- cubic AlF3: the RPA on two polymorphs change in the energy above the starting phase on going from DFT to RPA 0.0 meV per atom, energy above the starting polymorph (RPA) 0.0 meV per atom, RPA lowering of the energy relative to the starting structure 0.0 meV per atom